- restructured amorphous Ta2O5 surface bearing OH groups following uptake of 4.7 HCl per nm², 1.27 nm² cell: r2SCAN+rVV10 (remark: a rebuilt layer, which a real surface needn't reach; one patch of a glass that a learned potential made; the starting surface has a lower form) avg. Bader partial charge, added Cl on 1 Ta -0.63 e, mean bonded Cl-Ta interatomic distance, added Cl attached to 1 Ta 2.410 Å
- surface obtained from bare amorphous Al2O3 by removing 7.2 O per nm² and filling the vacated sites with S, 1.11 nm² cell: r2SCAN+rVV10 (remark: a rebuilt layer, which a real surface needn't reach; one patch of a glass that a learned potential made) avg. Bader partial charge, added S on 2 Al -1.54 e, mean bonded S-Al interatomic distance, added S attached to 2 Al 2.190 Å